Simulation summary

## (110) face of GaSb with no preadsorbed species, etch step *SbH2 + *SbH → *Sb + SbH3(g) (SbH3 forming from SbH2 and a neighbouring SbH; once the site has reacted with 3 HCl), simulation box with 1.58 nm² in-plane area
r²SCAN+rVV10 results
remark: not checked against measurements; a better way to the gas may need less; a higher saddle may lie on the way; includes a rearrangement after desorption; other bonds change too; the initial surface may have a lower form; the path doesn't form the gaseous product
ΔE_overall (maximum of later-state minus earlier-state energy, incl. desorption): 1.76 eV

## InF3 (01-12), ligand transfer F* + SiCl4 → Cl* + SiFCl3, which hands Cl to a top In atom (originally bonded to 6 F), periodic surface cell, 1.17 nm² in area
r²SCAN+rVV10 results
remark: this method missed its lab check on barriers; a more strongly bound state lies off this path
max_(i<j) (Ej − Ei) along the reaction path, including desorption: 0.34 eV

## outward diffusion of C at the Al-terminated Al3Ta(110) surface, 1.4 C atoms/nm², from its most stable site up to 2.15 Å deep to that on the surface
BEEF-vdW on rescaled rev-vdW-DF2 geometries results
remark: not checked against measurements
overall energy barrier without zero-point correction: 1.76 eV

## inward diffusion of F at the stepped Rh(211) surface, 1.4 F atoms/nm², from its most stable site on the surface to that up to 2.15 Å deep
RPBE on rescaled rev-vdW-DF2 geometries results
remark: not checked against measurements; the saddle leads to a state with a displaced host atom
overall energy barrier without zero-point correction: 4.26 eV

## SiO2(101) (α-cristobalite, 4.9 single silanols/nm²), reaction O-In(acac)2* + H2O → O-In(OH)(acac)* + Hacac (co-reactant's ligand exchange; following O-H* + In(acac)3 → O-In(acac)2* + Hacac; the grafted In is bonded to one O and one OH of the surface), simulation box cross-sectional area: 1.63 nm2
RPBE//r²SCAN+rVV10 results
remark: r2SCAN+rVV10 missed its lab check on barriers; a higher saddle may lie on the way; a lower path may exist; the path ends above the lowest product, and the step's own rise may be far lower
effective activation barrier E_eff (maximum height of any state above any preceding state, desorption included): 0.63 eV

## hydroxylated hexagonal La2O3(0001) at a coverage of 10.0 OH per nm², reaction O-H* + ZrCp(NMe2)3 → O-Zr(C5H5)(NMe2)2* + HNMe2 (first ligand exchange), slab model with a 1.20 nm² lateral cell
HSE06-D3(BJ)//r²SCAN+rVV10 results
remark: r2SCAN+rVV10 missed its lab check on barriers; the path ends above the lowest product, and the step's own rise may be far lower
ΔE‡_overall, largest rise from any state to a subsequent one, desorption step included: 0.58 eV

## subsurface O migration toward the Si-terminated (112) surface of tetragonal-phase WSi2, 4.8 at./nm² of adsorbed O (4 per simulation cell), weakest-bound atom migrating from the deeper (2.15–4.3 Å) to the shallower (≤ 2.15 Å) subsurface region, most stable site in each, others as surface spectators
rev-vdW-DF2 results
remark: not checked against measurements; a lower route may have been missed
overall energy barrier without zero-point correction: 0.68 eV
change in the energy barrier on including zero-point energy: -0.03 eV

## hydrogen-covered germanium (111) surface, reaction CH3(g) + H* → CH4(g) (abstraction by a radical) at a surface Ge atom, slab model with a 1.25 nm² lateral cell
HSE06-D3(BJ)//r²SCAN+rVV10 with a ωB97M-V cluster correction results
remark: r2SCAN+rVV10 missed its lab check on barriers; its electronic state is in doubt; no saddle was found
ΔE‡_overall, largest rise from any state to a subsequent one, desorption step included: 0.11 eV

## F-covered bixbyite In2O3(111) with 3.4 F atoms per nm², ligand transfer F* + Hacac → acac* + HF, which hands acac to a top In atom (originally bonded to 3 O and 3 F), periodic surface cell, 1.78 nm² in area
RPBE//r²SCAN+rVV10 results
remark: r2SCAN+rVV10 missed its lab check on barriers; a barrierless path may exist; a higher saddle may lie on the way; a more strongly bound state lies off this path; no saddle was found; the barrier may be largely the molecule's release from another site; the ligand ends on another atom; the reagent may bind far more strongly at the surface's O
max_(i<j) (Ej − Ei) along the reaction path, including desorption: 0.62 eV

## hydroxylated monoclinic HfO2(001), with 7.6 bridging OH per nm², reaction O-Hf(C5H5)(NMe2)2* + H2O → O-Hf(C5H5)(NMe2)(OH)* + HNMe2 (co-reactant's ligand exchange; following O-H* + HfCp(NMe2)3 → O-Hf(C5H5)(NMe2)2* + HNMe2; the grafted Hf is bonded to two O and one OH of the surface), 1.06 nm² cell
r²SCAN+rVV10 results
remark: this method missed its lab check on barriers; a higher saddle may lie on the way; the barrier may be largely the molecule's release from another site; the path ends above the lowest product, and the step's own rise may be far lower
ΔE‡_overall, largest rise from any state to a subsequent one, desorption step included: 0.86 eV

## I-covered Ti(0001) (3.4 I atoms per nm² on the terrace), etch step *TiI2 + *I → TiI3(g) (the Ti is an adatom, and takes I from the terrace), periodic surface cell, 1.19 nm² in area
RPBE//r²SCAN+rVV10 results
remark: not checked against measurements; its electronic state is in doubt; r2SCAN+rVV10's magnetism here may be an artefact; the open-shell product is less sure; the saddle may be that of another motion
max_(i<j) (Ej − Ei) along the reaction path, including desorption: 3.63 eV

## CaF2(111), ligand transfer F* + HBr → Br* + HF, which hands Br to a top Ca atom (originally bonded to 7 F), 1.52 nm² cell
rev-vdW-DF2//r²SCAN+rVV10 results
remark: r2SCAN+rVV10 missed its lab check on barriers; a barrierless path may exist; a higher saddle may lie on the way; a more strongly bound state lies off this path; the saddle covers only a later part of the step
max_(i<j) (Ej − Ei) along the reaction path, including desorption: 0.34 eV